We ran DFT-PBEsol on Be4Se3S (P-43m) and found that its mass per unit volume is 3.907 g cm⁻³, its mean nearest-neighbour distance is 2.160 angstrom, its length of lattice vector a is 5.061 angstrom, its mean separation ⟨d⟩ between selenium and its 4 closest neighbors is 2.213 angstrom and its mean separation ⟨d⟩ between sulfur and its 4 closest neighbors is 2.129 angstrom. We ran DFT-r2SCAN on tetragonal perovskite SrHfO3 and found that its mass per unit volume is 7.678 g cm⁻³, its mean nearest-neighbour distance is 2.179 angstrom, its length of lattice vector a is 5.733 angstrom, its unit cell dimension c is 8.267 angstrom and its mean separation ⟨d⟩ between hafnium and its 6 closest neighbors is 2.068 angstrom. In experiments on SrHfO3 (perovskite), the density is 7.74 g/cm³ (from unit-cell volume). When Si2GeC (P-4m2) is calculated with DFT-PBE, the mass per unit volume is 3.788 g cm⁻³, the mean nearest-neighbour distance is 2.087 angstrom, the mean separation ⟨d⟩ between carbon and its 4 closest neighbors is 2.005 angstrom and the mean separation ⟨d⟩ between germanium and its 4 closest neighbors is 2.332 angstrom. When Ni3Ti-type HfPd3 is calculated with DFT-r2SCAN, the mass per unit volume is 13.10 g cm⁻³, the mean nearest-neighbour distance is 2.795 angstrom, the length of lattice vector a is 5.622 angstrom, the unit cell dimension c is 9.220 angstrom and the mean separation ⟨d⟩ between hafnium and its 12 closest neighbors is 2.819 angstrom. Measurements on HfPd3 (P63/mmc) find a = 5.595, c = 9.192 Å (DO24). We ran DFT-PBE on ScGa3O6 (R3) and found that its mass per unit volume is 5.496 g cm⁻³, its mean nearest-neighbour distance is 1.967 angstrom, its length of lattice vector a is 5.142 angstrom, its unit cell dimension c is 13.86 angstrom, its mean separation ⟨d⟩ between scandium and its 6 closest neighbors is 2.129 angstrom and its mean separation ⟨d⟩ between gallium and its 6 closest neighbors is 2.041 angstrom. When Ga4AlAsP2Sb2 (Cm) is calculated with DFT-PBE, the mass per unit volume is 4.602 g cm⁻³, the mean nearest-neighbour distance is 2.455 angstrom, the length of lattice vector a is 13.68 angstrom, the b is 4.126 angstrom, the unit cell dimension c is 10.09 angstrom and the interaxial angle β in the conventional cell is 119.6 deg. When ZrAl (P4/mmm) is calculated with DFT-PBEsol, the mass per unit volume is 5.221 g cm⁻³, the mean nearest-neighbour distance is 2.970 angstrom, the mean separation ⟨d⟩ between zirconium and its 12 closest neighbors is 2.985 angstrom and the mean separation ⟨d⟩ between aluminum and its 12 closest neighbors is 2.985 angstrom. When ZrAl (Cmcm) is measured, the density is 5.022 g/cm³ (X-ray density). We ran DFT-PBEsol on Pb2GeSiO8 (I-4) and found that its mass per unit volume is 8.088 g cm⁻³, its mean nearest-neighbour distance is 1.804 angstrom, its length of lattice vector a is 4.865 angstrom, its unit cell dimension c is 11.16 angstrom and its mean separation ⟨d⟩ between lead and its 8 closest neighbors is 2.295 angstrom. We ran DFT-r2SCAN on defect chalcopyrite ZnGa2Te4 and found that its mass per unit volume is 5.520 g cm⁻³, its mean nearest-neighbour distance is 2.643 angstrom, its length of lattice vector a is 6.015 angstrom, its unit cell dimension c is 11.89 angstrom and its mean separation ⟨d⟩ between gallium and its 4 closest neighbors is 2.641 angstrom. Experiment gives it a density of 5.67 g/cm³ (defect chalcopyrite, structure type marked uncertain) and a = 5.937 Å (thiogallate). When Y2Sc4InGaN8 (Fmm2) is calculated with DFT-PBEsol, the mass per unit volume is 5.649 g cm⁻³, the mean nearest-neighbour distance is 2.194 angstrom, the length of lattice vector a is 6.497 angstrom, the b is 9.107 angstrom, the unit cell dimension c is 13.00 angstrom and the mean separation ⟨d⟩ between indium and its 6 closest neighbors is 2.369 angstrom. When La2Pd4As3P (Amm2) is calculated with DFT-r2SCAN, the mass per unit volume is 8.332 g cm⁻³, the mean nearest-neighbour distance is 2.604 angstrom, the length of lattice vector a is 6.109 angstrom, the b is 6.088 angstrom, the unit cell dimension c is 10.28 angstrom and the mean separation ⟨d⟩ between arsenic and its 5 closest neighbors is 2.560 angstrom. When Tl6NbAsSe8 (P-43m) is calculated with DFT-PBE, the mass per unit volume is 6.539 g cm⁻³, the mean nearest-neighbour distance is 2.724 angstrom, the length of lattice vector a is 8.013 angstrom, the mean separation ⟨d⟩ between arsenic and its 4 closest neighbors is 2.373 angstrom and the mean separation ⟨d⟩ between niobium and its 4 closest neighbors is 2.417 angstrom. We ran DFT-PBEsol on CaSn3Ta4O14 (R-3m) and found that its mass per unit volume is 7.580 g cm⁻³, its mean nearest-neighbour distance is 2.064 angstrom, its length of lattice vector a is 7.453 angstrom, its unit cell dimension c is 18.36 angstrom, its mean separation ⟨d⟩ between calcium and its 2 closest neighbors is 2.237 angstrom and its mean separation ⟨d⟩ between tin and its 2 closest neighbors is 2.304 angstrom. We ran DFT-PBEsol on Ba3SrSn4O8 (P1) and found that its mass per unit volume is 6.062 g cm⁻³, its mean nearest-neighbour distance is 2.222 angstrom, its length of lattice vector a is 5.191 angstrom, its b is 5.397 angstrom, its unit cell dimension c is 10.79 angstrom and its mean separation ⟨d⟩ between barium and its 6 closest neighbors is 2.794 angstrom. When Sc2MgZnAl2O8 (Imm2) is calculated with DFT (LDA), the mass per unit volume is 4.133 g cm⁻³, the mean nearest-neighbour distance is 1.942 angstrom, the length of lattice vector a is 5.798 angstrom, the b is 5.999 angstrom, the unit cell dimension c is 8.352 angstrom and the mean separation ⟨d⟩ between zinc and its 4 closest neighbors is 1.974 angstrom. We ran DFT-PBEsol on Cd2HgSe2S (P3m1) and found that its mass per unit volume is 6.266 g cm⁻³, its mean nearest-neighbour distance is 2.584 angstrom, its length of lattice vector a is 4.251 angstrom, its unit cell dimension c is 20.85 angstrom, its mean separation ⟨d⟩ between sulfur and its 4 closest neighbors is 2.553 angstrom and its mean separation ⟨d⟩ between selenium and its 4 closest neighbors is 2.631 angstrom.